First-principles data

With DFT-PBEsol, we obtain for intermetallic Mg₃Tm (space group Pm3̄m, cubic) a near-Fermi-level density of states (DOS, window half-width ≈ 0.2 eV) of 2.929 states/eV per atom, a ⟨v_F⟩ of 1.498 10⁵ m/s, a spin polarization around the Fermi energy of -74.04 % and a largest on-site spin moment of 1.289 μ_B.

With DFT-PBE, we obtain for the niobium rhenium sulfide NbReS₄ (space group P6̄m2, hexagonal) (at 0.5 GPa) a near-Fermi-level density of states (DOS, window half-width ≈ 0.2 eV) of 0.729 states/eV per atom.

Calculations on Hg₃PbSeTe₃ (space group P4/mmm, tetragonal) with PBEsol+D3 (remark: doubtful) yield a near-Fermi-level density of states (DOS, window half-width ≈ 0.2 eV) of 0.465 states/eV per atom.

Calculations on intermetallic YSc (space group P6̄m2, hexagonal) (+2.4% biaxial strain in the (0001) plane) with DFT-PBEsol yield a near-Fermi-level density of states (DOS, window half-width ≈ 0.2 eV) of 1.916 states/eV per atom, a ⟨v_F⟩ of 2.509 10⁵ m/s, an E(ε) − E(0) of 9.125 meV/atom and an avg. in-plane stress (+ = tension) of 2.339 GPa.

Calculations on a 2D slab of TaBiS₂Se₂ with DFT (LDA) yield a near-Fermi-level density of states (DOS, window half-width ≈ 0.2 eV) of 0.239 states/eV per atom.

Calculations on the nickel sulfide NiS₃ (space group Pmmm, orthorhombic) with DFT (r2SCAN) yield a near-Fermi-level density of states (DOS, window half-width ≈ 0.2 eV) of 0.464 states/eV per atom.

Calculations on intermetallic AuBe (space group Pm3̄m, cubic) with PBEsol+SOC yield a near-Fermi-level density of states (DOS, window half-width ≈ 0.2 eV) of 0.237 states/eV per atom, a ⟨v_F⟩ of 12.78 10⁵ m/s and a structural energy difference relative to the P213 form of 37.25 meV/atom.

With PBE+D3(BJ), we obtain for ReMoS₂Se₂ (space group P3m1, trigonal) a near-Fermi-level density of states (DOS, window half-width ≈ 0.2 eV) of 0.480 states/eV per atom.

Calculations on CoNi3Ge2Si2 (space group P4mm) with DFT (LDA) yield a near-Fermi-level density of states (DOS, window half-width ≈ 0.2 eV) of 0.230 states/eV per atom.

Calculations on Zr3MoSi4 (space group Pm) (on the lattice of Ti3MoSi4) with SCAN yield a near-Fermi-level density of states (DOS, window half-width ≈ 0.2 eV) of 0.441 states/eV per atom.

Calculations on the indium niobium sulfide InNbS₄ (space group P6̄m2, hexagonal) (+1% uniaxial strain along [11-20]) with optB88-vdW yield a near-Fermi-level density of states (DOS, window half-width ≈ 0.2 eV) of 1.043 states/eV per atom, an E(ε) − E(0) of 0.409 meV/atom and a σ_uniaxial (tensile > 0) of 0.587 GPa.

Calculations on GeBiSbTe₄ (space group R3m, rhombohedral) (+1.6% biaxial strain in the (0001) plane) with DFT (LDA) (remark: doubtful) yield a near-Fermi-level density of states (DOS, window half-width ≈ 0.2 eV) of 0.209 states/eV per atom.

Calculations on the zirconium molybdenum nitride ZrMoN₂ (space group P4/mmm, tetragonal) with DFT-PBEsol yield a near-Fermi-level density of states (DOS, window half-width ≈ 0.2 eV) of 0.630 states/eV per atom and a ⟨v_F⟩ of 5.255 10⁵ m/s.

Calculations on the hafnium tungsten carbide Hf₂W₂C₃ (space group R3̄m, rhombohedral) with PBE+rVV10L yield a near-Fermi-level density of states (DOS, window half-width ≈ 0.2 eV) of 0.488 states/eV per atom.

Calculations on Hf2Si2PI (space group P4mm) with DFT-PBEsol (remark: doubtful) yield a near-Fermi-level density of states (DOS, window half-width ≈ 0.2 eV) of 0.180 states/eV per atom.

Calculations on intermetallic ReAl (space group P4/mmm, tetragonal) (on the lattice of MnAl) with DFT-PBEsol yield a near-Fermi-level density of states (DOS, window half-width ≈ 0.2 eV) of 0.935 states/eV per atom, a ⟨v_F⟩ of 6.306 10⁵ m/s, a single-crystal elastic constant C11 of 343.5 GPa, a single-crystal elastic constant C12 of 404.4 GPa, a single-crystal elastic constant C13 of 374.7 GPa and a single-crystal elastic constant C33 of 189.3 GPa.